{"compound": "bare (0001)-oriented ruthenium surface", "system": "surface Ru atom (bonded to H and 9 Ru; level with the adsorbate-free surface's top heavy atom; one of 4 alike) beside reacted Si2H6 (split into H2Si2 (on Ru) and 4 × H (on Ru)), adsorbate coverage of 0.99 per nm²", "method": "PBEsol ΔSCF on r2SCAN+rVV10 geometries", "remark": "its lab check passed, but had no case like this; other products may be lower", "binding energy of the Ru 3d5/2 photoemission line (zero at the Fermi level, calibrated using one measured line) [eV]": 279.70, "Ru 3d5/2 binding energy shift relative to the substrate peak [eV]": -0.29}
{"compound": "polar orthorhombic (Pca21) Hf0.5Zr0.5O2 with Y on 6.25% of the cation sites and compensating vacancies on 1.56% of the O sites", "system": "(001) film at 0% biaxial strain, one quasi-random Hf15Zr15Y2O63 cell, uniform polarization reversal with the polar and spacer layers swapping roles", "method": "r2SCAN+rVV10", "remark": "this method missed its lab check; real films switch at far lower fields", "theoretical intrinsic coercivity from the steepest slope of the polarization-reversal path, forward [MV/cm]": 10.7, "homogeneous-switching coercive field from the path's steepest slope, backward [MV/cm]": 8.1}
{"compound": "wurtzite Al0.75Sc0.25N alloyed with Mg at 2.08% of the metal sites and O at 2.08% of the non-metal sites", "system": "fully relaxed, single Al35Sc12MgN47O SQS", "method": "GGA-PBEsol", "remark": "the same calculation in HSE06 missed its lab check", "calculated band-gap energy (counting any defect levels) [eV]": 3.29}
{"compound": "gas-phase oxidative addition Rh(EtCp) + NH3 → RhH(EtCp)(NH2)", "method": "ωB97M-V//ωB97X-D3(BJ)", "remark": "this method missed its lab check on transition metals' reaction enthalpies", "enthalpy change from reactants to products at 298 K [kJ/mol]": -110.9, "molar Gibbs energy change on reaction at 100 °C and a pressure of 1 bar [kJ/mol]": -47.3, "molar Gibbs energy change on reaction at 200 °C and a pressure of 1 bar [kJ/mol]": -30.2, "molar Gibbs energy change on reaction at 300 °C and a pressure of 1 bar [kJ/mol]": -13.2, "molar Gibbs energy change on reaction at 400 °C and a pressure of 1 bar [kJ/mol]": 3.6}
{"compound": "alpha-GeTe", "space_group": "R3m", "system": "Gd on Ge's site, in the growth that favours it most, with chemical potentials relative to the elements of -4.21 eV for Gd and 0 eV for Ge", "method": "r2SCAN+rVV10 with HSE06 band edges + a hydrogenic model with r2SCAN's band mass", "remark": "the guest's 4f shell is frozen; not checked against measurements", "formation energy E_f of the defect with charge 0 for a Fermi level at the top of the valence band [eV]": 1.58}
{"compound": "reaction intermediate of NbBr5 + Al(CH3)2Cl → NbBr4Cl + Al(CH3)2Br (ligand exchange, gas phase)", "system": "2S+1 = 1, both reactant-side and product-side bonds present", "method": "PBE0-D3(BJ)//ωB97X-D3(BJ)", "remark": "not checked against measurements", "ΔH(298 K) relative to separated reactants [kJ/mol]": -89.9}
{"compound": "monoclinic HfO2", "space_group": "P21/c, #14", "system": "Fe_Hf, total magnetic moment 6 μB for q = +2 and 5 μB for q = +1", "method": "r²SCAN", "remark": "the same atoms are lower as another defect; the spin is unsure; one charge would lose its carrier to a band", "mass-weighted lattice relaxation ΔQ between the +2 and +1 charge states [amu^½ Å]": 2.39, "maximum atomic displacement between charge states +2 and +1 [Å]": 0.14}
{"compound": "layered hexagonal (held flat) GaN with La on 33.3% of the cation sites", "system": "clamped to the wurtzite phase's (0001) plane at 0% biaxial strain, one quasi-random Ga32La16N48 cell", "method": "GGA-PBEsol", "remark": "not checked against measurements", "lattice parameter a [Å]": 3.431, "cell parameter c [Å]": 5.974}
{"compound": "bixbyite In2O3", "system": "(O_i–Si_In) defect complex, In site (6 × O, 2.13–2.23 Å), q = -1", "method": "r²SCAN", "Bader charge of one In atom 4.7 Å from the defect center [e]": 1.94, "Bader charge of one In atom 4.9 Å from the defect center [e]": 1.93}
{"compound": "rutile MgF2", "space_group": "P42/mnm, #136", "system": "As_Mg", "method": "r2SCAN with HSE06 band edges", "remark": "an unsure finite-size correction; the host's gap may be too narrow", "(-2/-3) thermodynamic transition level above the valence band edge [eV]": 8.72, "(-2/-3) thermodynamic transition level below the conduction band edge [eV]": 0.75}
{"compound": "H3O⁺-assisted aqueous reaction of H3PO4 with the low-k SiOCH model cluster Si(OSiH3)2(CH3)-OSiH3 that breaks the Si–O bond", "system": "3 additional explicit water molecules, 1 M preassociated etchant, direct pathway without adduct formation", "method": "B3LYP-D4/C-PCM", "remark": "this method missed its lab check", "Gibbs free energy increase at 25 °C between the two points that define the ωB97M-V barrier [kJ/mol]": 77.6}
{"compound": "an isolated pair of neutral Ga and Cs atoms", "system": "lowest electronic state found, spin-unrestricted", "method": "scalar-relativistic r2SCAN", "⟨S^2⟩ at 0.3 Å separation": 2.01, "⟨S^2⟩ at 0.35 Å separation": 1.00, "⟨S^2⟩ at 0.4 Å separation": 1.00, "⟨S^2⟩ at 0.45 Å separation": 6.00, "⟨S^2⟩ at 0.5 Å separation": 6.01, "⟨S^2⟩ at 0.6 Å separation": 6.00}
{"compound": "thermal ALD of Mo on Mo(110) from Mo((CH3)3CN)2(N(CH3)2)2, then O2, then H2", "system": "doses: 10 Pa for 2 s then 100 Pa for 10 s then 100 Pa for 10 s, with 5 s purges", "method": "a mean-field microkinetic model on RPBE//rev-vdW-DF2 (worse than guessing on published processes)", "remark": "this model missed its lab check; the model has no sink for the precursor's carbon, so any that stays limits growth; saturation is unsure, as dense layers rebuild the surface; no growth of Mo; that may be false, as this functional puts deposition too far uphill", "net GPC (Mo, 400 °C) [atoms/nm²]": 0.00}
{"compound": "ring C–H scission of adsorbed ethylcyclopentadiene to adsorbed EtCp and H on the (111) face of Rh", "system": "EtCpH: 1-ethylcyclopentadiene", "method": "harmonic transition-state theory on r2SCAN+rVV10//rev-vdW-DF2", "remark": "the same calculation in rev-vdW-DF2 missed its lab check on barriers; the slab's lower magnetic state isn't used", "log10 k_fwd (s⁻¹) at 200 °C": 11.5, "log10 k_fwd (s⁻¹) at 300 °C": 11.9, "log10 k_fwd (s⁻¹) at 400 °C": 12.1, "log10 of the reverse reaction rate per site in s⁻¹ at unit coverages and 300 °C": 4.5, "log10 γ at 300 °C, γ = reaction probability per gas-surface collision": 0.0}
{"compound": "gas-phase dissociative electron attachment e⁻ + GaMe2(NMe3) → GaMe(NMe3) + CH3⁻", "method": "PBE0-D3(BJ)//ωB97X-D3(BJ)", "remark": "not checked against measurements", "reaction threshold energy from thermochemistry at 0 K [eV]": 1.76}
{"compound": "clean (100) surface of TiN", "system": "reaction MoO2Cl2 → MoO2Cl* + Cl* at a full inhibitor layer of 1-hexyne (bound by BuCCH → C6H9* + ½ H2; 5.6 per nm²), at a gas pressure of 10 Pa, in a 1.78 nm² simulation cell", "method": "transition-state theory on optB88-vdW//r2SCAN+rVV10", "remark": "not checked against measurements; from a constrained structure, not a true saddle; the top may be a constrained point on the way into the layer; with estimated vibrations", "lg(r_net / s⁻¹) per site, competing pathways excluded, T = 250 °C": -2.8, "lg(r_net / s⁻¹) per site, competing pathways excluded, T = 400 °C": -2.3, "lg(r_net / s⁻¹) per site, competing pathways excluded, T = 550 °C": -1.9}
{"compound": "a-InGaO (In:Ga = 2:1)", "system": "O atom (neighbours In at 2.08 Å (which has 5 O), In at 2.16 Å (5 O), In at 2.17 Å (7 O), In at 2.38 Å (7 O); 2.75 Å from the defect) at an O vacancy (charge +1; the missing O was bonded to 4 In; nearest metals In at 1.9 Å, In at 2.1 Å, In at 2.3 Å, In at 2.5 Å and Ga at 3.4 Å)", "method": "LAK on r2SCAN geometries", "remark": "not checked against measurements; a learned potential made the glass; it may ionize in a larger cell; this form is never the stable one in HSE06", "¹⁷O Fermi contact term [MHz]": -35.5, "smallest-magnitude principal value of the ¹⁷O hyperfine tensor [MHz]": -28.8, "intermediate-magnitude ¹⁷O A-tensor principal component [MHz]": -29.1, "principal ¹⁷O HFCC (largest in magnitude) [MHz]": -48.8}
{"compound": "AlSb", "space_group": "F-43m", "system": "Si on Al's site, charge +1, no free-carrier scattering, 1e20 defects/cm³", "method": "HSE06 (partly with r2SCAN force constants) + T-matrix and Boltzmann transport", "remark": "the same calculation in r2SCAN missed its lab check on dopants that give free carriers", "LTC at room temperature with the defect modelled solely by its mass difference ΔM [W/m-K]": 68.5}
{"compound": "isolated system of one neutral cobalt atom and one neutral lanthanum atom", "system": "state: lowest found, energy reference: free atoms", "method": "scalar-relativistic r2SCAN", "remark": "not checked against measurements; r2SCAN's free Co atom has a configuration that isn't the lowest in CCSD(T); r2SCAN's free La atom has a configuration that isn't the lowest in CCSD(T)", "V(r = 1 Å) [eV]": 132.5, "V(r = 1.1 Å) [eV]": 76.94, "V(r = 1.2 Å) [eV]": 44.32, "V(r = 1.3 Å) [eV]": 24.62, "V(r = 1.4 Å) [eV]": 12.50, "V(r = 1.5 Å) [eV]": 5.061}
{"compound": "rutile TiO2 with 1 Ti replaced by Ba and 2 by Ta in a supercell of 8 formula units", "system": "most stable ordering identified (Cm), optimized at zero stress, undistorted rutile axes labeled so that a ≤ b", "method": "LDA", "remark": "the same calculation in r2SCAN+rVV10 missed its lab check; the rutile cell is probably only metastable; the rutile cell is partly reconstructed; undoped rutile TiO2 comes out much too soft", "soft-mode wavenumber along a [cm-1]": 42, "frequency of the soft mode polarized along b [cm-1]": 42, "soft-mode wavenumber along c [cm-1]": 139, "ratio of the soft-mode dielectric strength to the ionic permittivity along a": 0.14, "proportion of the ionic dielectric response along b arising from the soft phonon": 0.14, "soft-mode dielectric strength normalised to the sum over all polar phonons (E ∥ c)": 0.11}
{"compound": "HF/amorphous SiO2 adsorption system, dried surface with strained, exposed silicon and 1.4 free OH per nm²", "system": "adsorbed without dissociation, 0.69/nm²", "method": "HSE06-D3//r2SCAN+rVV10", "remark": "the same calculation in r2SCAN+rVV10 missed its lab check; one small patch, and a learned potential made the glass; the surface is metastable, as it has a lower form", "binding energy to the surface (negative if bound) [eV]": -0.67}
{"compound": "elementary step O2* → 2O* on Ir(111) in the presence of 2.9 PF3* per nm²", "system": "surface cell area 1.03 nm²", "method": "harmonic transition-state theory on r2SCAN+rVV10//rev-vdW-DF2", "remark": "the same calculation in rev-vdW-DF2 missed its lab check on clean surfaces' barriers; any barrier to entering the layer is left out", "decadic logarithm of the reactive sticking coefficient at 300 °C in the absence of blocking by the layer": 0.0}
{"compound": "aluminum–ligand bond scission Al(CH3CH(CH2)CH3)F2* → AlF2* + CH3CH(CH2)CH3* on Al/Ni-terminated NiAl(110)", "method": "harmonic transition-state theory on r2SCAN+rVV10//rev-vdW-DF2", "remark": "the same calculation in rev-vdW-DF2 missed its lab check on barriers", "log10 k_fwd (s⁻¹) at 200 °C": 3.4, "log10 k_fwd (s⁻¹) at 300 °C": 5.1, "log10 k_fwd (s⁻¹) at 400 °C": 6.3, "log10 of the reverse reaction rate per site in s⁻¹ at unit coverages and 300 °C": 9.7, "log10 γ at 300 °C, γ = reaction probability per gas-surface collision": 0.0}
{"compound": "isolated system of one neutral bromine atom and one neutral tin atom", "system": "state: lowest found, energy reference: free atoms", "method": "scalar-relativistic PBE0", "remark": "not checked against measurements", "V(r = 0.7 Å) [eV]": 870.1, "V(r = 0.8 Å) [eV]": 531.3, "V(r = 0.9 Å) [eV]": 325.3, "V(r = 1 Å) [eV]": 203.9, "V(r = 1.1 Å) [eV]": 131.5, "V(r = 1.2 Å) [eV]": 86.61}